DFT results

Tersoff (force field) predicts that ordered Ge₀.₆₂₅Si₀.₃₇₅ in Cm, monoclinic has a volume per atom of 21.6 Å³/atom.
GFN1-xTB (tight binding) predicts that CSi₇ in P4̄3m, cubic (-0.8% biaxial strain in the (111) plane) has a volume per atom of 18.7 Å³/atom.